Calculated properties

a-ZrO2 on a-SiO2, O atom (bonded to 2 Si at 1.63 Å with an angle of 130°; 0.1 Å into the amorphous ZrO2 from the interface) in a stack by PBEsol ΔSCF on HSE06 geometries (remark: atoms' shifts narrowly missed their lab check; one small model of the interface) => core-level shift (CLS) of O 1s from its mean binding energy at interior sites of the amorphous ZrO2 1.51 eV, ΔE_B(O 1s, initial state) relative to the amorphous ZrO2 interior mean 0.13 eV, screening contribution to the O 1s binding energy shift relative to the average in the amorphous ZrO2 interior 1.38 eV
the Σ11 (441)/(-2-25)[1-10] asymmetric tilt grain boundary in CsCl-type RuAl by r2SCAN (remark: not checked against measurements) => grain boundary energy 1.722 J/m², V_xs/A 0.26 Å